DFT results

SCAN predicts that Hf2SnGeO8 (Cmmm) (+0.5% biaxial strain in the (001) plane) has a theoretical minimum direct band gap of 2.510 eV.
GGA-PBE predicts that a sheet of BiSb5Te9 (+2% uniaxial strain in its plane, at right angles to a shortest lattice vector) has a hole effective mass mh* harmonically averaged over directions of 0.886 m₀, an E(ε) − E(0) of 2.173 meV atom⁻¹ and a uniaxial stress (tension positive) of 1.066 N/m.
GGA-PBEsol predicts that α-cristobalite SiO2 (P41212) (remark: doubtful: it includes the strain energy of another functional's geometry) has a relative energy E_rel (reference: P213 structure) of -4.27 meV atom⁻¹.
GGA-PBEsol predicts that the zirconium titanium vanadium nitride ZrTi3V2N6 (Pmm2, No. 25) (-1.6% (001) biaxial strain) has a density of states within about 0.4 eV of the Fermi energy of 0.550 states/eV per atom, an E(ε) − E(0) of 9.065 meV atom⁻¹ and a direction-averaged in-plane stress σip (positive for tension) of -9.691 GPa.